Calculated properties

Formula & System & Theory & Remark & Intrinsic-atomic-orbital (IAO) charge of N (ground state) [e] \\
\hline
SiO$_{2}$/Si$_{3}$N$_{4}$ stack (structure 2) & N atom (bonded to 1 N at 1.70 Å and 2 Si at 1.72 to 1.74 Å; 0.0 Å from the defect's centre; 1.1 Å into the amorphous Si3N4 from the interface) at an N dangling bond (backed by two Si) (charge +1; 1.1 Å into the amorphous Si3N4 from the interface) in a stack & hybrid DFT (HSE06) & one small model of the interface & -0.70 \\